Calculated properties

HfTi2SiO8 in Pmmn, on the lattice of HfSn2SiO8 | DFT-r2SCAN | median ħω of optical transitions 6.302 eV
ScCoCuSn in No. 216 | LAK | DOS within ~0.2 eV of EF 0.828 states/eV per atom | mean Fermi speed 3.013 10⁵ m/s
CoAgAl in P3m1 | PET-OMat-S (machine-learned potential) | lowest zone-center optical phonon frequency (negative if imaginary) 50.65 cm-1
Sr2CoTaO6 in No. 225 | DFT-PBEsol | E_form -2.64 eV/atom